Computed values

According to PBEsol+D3, InGaP2 [Cmmm] (under 1.5 GPa pressure) has a mean atomic volume of 23.3 Å³ per atom.